Calculated properties

r2SCAN gives Nb₂Pt₉Ga in P4/mmm an avg. Bader charge (Nb) of 1.72 e, an avg. Bader charge (Pt) of -0.48 e and an avg. Bader charge (Ga) of 0.90 e. r2SCAN gives MgZrNi2Bi2 in I-42d a mn* parallel to the (001) plane of 0.56 m₀ and an electron mass parallel to the c-axis of 3.4 m₀. r2SCAN gives Ti4Sb2N in Pbam an average volume per atom of 16.9 Å^3/atom. r2SCAN + spin-orbit coupling predicts that FrFe₂S₃ in Cmcm has a magnetic anisotropy constant K of 0.025 MJ/m³ and a magnetocrystalline anisotropy (MCA) of 0.012 meV per magnetic atom. r2SCAN+rVV10 predicts that KCd₄Sb₃ in R3̄m has an EFG Vzz (K) of -0.43 ×10²¹ V/m², a K quadrupolar asymmetry parameter ηQ of 0.00, a magnitude of e²qQ/h at the K site of 0.622 MHz and a position of the highest-frequency peak in the potassium NQR spectrum of 0.311 MHz. r2SCAN+rVV10 predicts that Na₂CdBr₄ in Cmmm has a calculated electronic band gap of 3.74 eV. r2SCAN+U gives Mg₂MnSnO₆ in R3 an average spin moment per Mn atom including induced moments of 3 μ_B. r2SCAN predicts that EuCuTeF in P4/nmm has an electron band mass of 0.43 m₀. r2SCAN+rVV10 gives CaYbAsCl in R3m an imaginary part of the dielectric constant due to interband transitions at 3 eV of 4.1 and an imaginary part of the dielectric constant due to interband transitions at 5 eV of 4.6. r2SCAN predicts that Li₅ReO₆ in C2/m has a number of electrons in occupied 5d states per Re atom of 3.8, an occupied Re 5d band center relative to the valence band maximum of -4.87 eV, a number of electrons in occupied 2p states per O atom of 5.0 and an occupied O 2p band center relative to the valence band maximum of -2.00 eV. r2SCAN predicts that Ir₃Ga₂Al in P4/mmm has a plasma energy of 4.35 eV, a root mean square (RMS) electron velocity on the Fermi surface of 6.59 ×10⁵ m/s, a ρ0 × λ of 21.1 ×10⁻¹⁶ Ω m², a ħω_p,min of 4.30 eV, a highest plasma frequency ωp in any direction of 4.37 eV and a figure of merit ρλ along the optimal transport axis of 20.7 ×10⁻¹⁶ Ω m². r2SCAN gives Ag6SeSF2 in P1 a hole mass mh at 21 degrees from [111̄] of 0.44 m₀, a hole mass mh at 23 degrees from [101] of 1.0 m₀ and a hole mass mh at 4 degrees from [11̄1̄] of 4.4 m₀.